monoclinic ZrO2, complex of chlorine at the oxygen position and fluorine at the oxygen position (Cl_O–F_O), charge -1, spin 1/2, on the O site with 3 Zr at a mean 2.09 Å and the O site with 3 Zr at a mean 2.09 Å, about C1 symmetry, nucleus: Zr with 7 O at 2.06 to 2.29 Å, 3.26 Å from the atom with the most spin
functional: hybrid DFT (HSE06)
remark: hardly checked against measurements for such a metal; this charge is never the stable one; much of the isotropic part may be the PAW potential's error; the isotropic part is numerically unsure by about 3 MHz; the orbital term is left out, and may be large; the isotropic part lacks core polarization
smallest-magnitude principal value of the ⁹¹Zr hyperfine tensor: 11.7 MHz
intermediate-magnitude principal value of the ⁹¹Zr hyperfine tensor: 16.4 MHz
⁹¹Zr principal hyperfine coupling constant of largest magnitude: 20.4 MHz

amorphous SiO2 with 4.1 OH per nm², band of the torsion of CH3 bonded to C (mixed with the Hf-N stretch of N bonded to two C and Hf; one mode per cell) at the reacting site after the step (O)2Hf(NEtMe)2* + H2O → (O)2Hf(NEtMe)(OH)* + HNEtMe (earlier: Hf(NEtMe)4 binds at O-H and loses NEtMe as HNEtMe, then the grafted group loses NEtMe as HNEtMe to another O-H), 1.5 nm² cell
functional: DFT-PBEsol
remark: not checked against measurements; one small patch, and a learned potential made the glass; the product may have lower forms; rough, from few k-points
I_IR per cell (in-plane, x + y): 18 km/mol

c-In2O3, arsenic at the oxygen position (As_O), spin state with total moment 1 μB for defect charge +4 and 0 μB for defect charge +3
functional: DD-r2SCAN
remark: it has rearranged away from the named sites; one charge is never the lowest (negative U); the host also self-traps holes; such barriers missed their lab check, and real ones can be far lower
classical hole-capture energy barrier from the crossing of the configuration-coordinate curves, initial charge +3: 0.29 eV
activation barrier for capture of a hole at charge +3, Marcus model: 0.20 eV

amorphous indium zinc oxide with an atomic In:Zn ratio of 2:1, In atom (neighbours O at 2.09, 2.10, 2.11, 2.17 and 2.48 Å; H at 1.87 Å; nearest metal Zn at 3.21 Å; 1.87 Å from the defect) at an O vacancy holding two H (charge 0; as two H on metals; the missing O was bonded to 3 In and 1 Zn; nearest metals In at 2.0 Å, In at 2.1 Å, In at 2.4 Å, Zn at 2.7 Å and In at 3.3 Å)
functional: DFT (r2SCAN)
remark: such values missed their lab check, which had only other elements; a learned potential made the glass
C_Q (e²qQ/h) of ¹¹⁵In: 210 MHz
electric field gradient asymmetry parameter: 0.61

monoclinic Ga2O3, niobium at the gallium position (Nb_Ga), charge +1, spin 1/2, on the Ga site with 6 O at a mean 2.00 Å, about Cs symmetry, nucleus: O with 2 Ga at 1.88 Å and 1 Nb at 1.97 Å, 1.97 Å from the atom with the most spin
functional: PBEsol on HSE06 geometries
isotropic ¹⁷O hyperfine constant A_iso: 2.60 MHz
anisotropic ¹⁷O hyperfine coupling constant b (A∥ = a + 2b): 1.28 MHz
e²qQ/h for ¹⁷O: 3.98 MHz
Voronoi spin population of the atom: -0.002 electrons

lanthanum-doped HfO2 in the polar Pca2_1 phase, La on 6.25% of cation sites with compensating V_O on 1.56% of O sites, Hf30La2O63 SQS supercell, one configuration, matched to the polar phase's (111) plane at +2% biaxial strain, own lowest-energy orientation
functional: r2SCAN+rVV10
effective coordination of La atoms: 6.5
average bond length of La: 2.406 angstrom
effective coordination of Hf atoms: 6.5
average bond length of Hf: 2.137 angstrom
effective coordination of O atoms: 3.3
average bond length of O: 2.144 angstrom

H/Si0.5Ge0.5(100)-(2×1) (1 H per dimer atom) + HCl (3.3 nm⁻²), recoil ejection of SiHCl from the surface, single trajectory, recoil energy 5.953 eV, whole SiHCl group kicked along the outward surface normal, 2 Si–Ge bonds to the surface, group's Si atom 3.49 Å below the topmost atom, 1.22 nm² cell, 0 K
functional: r2SCAN molecular dynamics
kinetic energy of SiHCl along the surface normal at t = 13.74 fs: 4.90 eV
kinetic energy of SiHCl along the surface normal at t = 26.93 fs: 3.18 eV
kinetic energy of SiHCl along the surface normal at t = 46.73 fs: 1.28 eV
kinetic energy of SiHCl along the surface normal at t = 86.33 fs: 0.28 eV
kinetic energy of SiHCl along the surface normal at t = 144.73 fs: 0.26 eV
kinetic energy of SiHCl along the surface normal at t = 197.07 fs: 0.34 eV

wurtzite AlN (space group P63mc, No. 186), complex of zirconium at the aluminum position and a vacant nitrogen site (Zr_Al–Va_N), charge -1, spin 1/2, about Cs symmetry, nucleus: Al with 4 N at 1.87 to 1.90 Å, 5.3 Å from the atom with the most spin, mean of 2 alike
functional: r2SCAN on HSE06 geometries
Voronoi spin population of the atom: 0.011 electrons

amorphous 3:1:1 indium-gallium-zinc oxide, In atom (bonded to 6 O; 3.75 Å from the defect) at an O vacancy holding two H (charge 0; as two H on metals; the missing O was bonded to 2 In and 1 Ga; nearest metals In at 1.8 Å, Ga at 2.0 Å, In at 2.9 Å, Zn at 3.1 Å and In at 3.3 Å)
functional: LAK on r2SCAN geometries
remark: such values missed their lab check, which had only other elements; a learned potential made the glass; includes a lasting rearrangement of the glass
C_Q (e²qQ/h) of ¹¹⁵In: 136 MHz

(N2)_i in a-InZnO (In:Zn = 1:5), void-adjacent site average
functional: hybrid DFT (HSE06)
remark: a learned potential made the glass; not checked against measurements; a lower hop is often missed; one hop doesn't show how mobile it is
lowest activation barrier ΔE‡ for single-step N2 migration (charge 0): 1.55 eV

Pt transport along the coincidence interface of Ru(0001) with TiN(111), Ti-terminated, periodic interface cell with 16:13 surface cells, 13.9° between the lattices, TiN strain 0.3% × 0.3%
functional: DFT-PBEsol
remark: the same calculation in r2SCAN missed its lab check; an idealized interface
E_m of the substitutional Pt–Ru vacancy pair along [2-1-10]: 2.51 eV
E_m of the substitutional Pt–Ru vacancy pair along [01-10]: 2.51 eV

rutile SnO2, zinc at the tin position (Zn_Sn), spin state with total moment 3 μB for defect charge +1 and 2 μB for defect charge 0
functional: hybrid DFT (HSE06)
remark: the same atoms are lower as another defect; such values missed their lab check
Franck–Condon shift d_FC in charge state +1, from the geometry of charge state 0: 0.87 eV
HR factor, q = +1, starting at the q = 0 geometry: 27
ħΩ (charge +1, +1/0 configuration coordinate): 25 meV
Franck–Condon shift d_FC in charge state 0, from the geometry of charge state +1: 1.11 eV
HR factor, q = 0, starting at the q = +1 geometry: 32
ħΩ (charge 0, +1/0 configuration coordinate): 29 meV